Calculated properties

Compound  Symmetry  experiment  Method  Poisson's ratio from the Hill-averaged bulk and shear moduli  Polycrystalline longitudinal sound velocity [km/s]  Transverse elastic wave velocity in the polycrystal [km/s]  ΘD (elastic) [K]
tetragonal Al2Ni5Pt  #139  -  DFT-r2SCAN  0.288  5.991  3.271  478.3
body-centered cubic V  -  Poisson's ratio 0.36 (bcc), longitudinal speed of sound 6023 m/s (293 K), transverse speed of sound 2805 m/s (bcc, polycrystal), Debye temperature 380 K (low-temperature value)  DFT-r2SCAN  0.427  6.074  2.173  310.2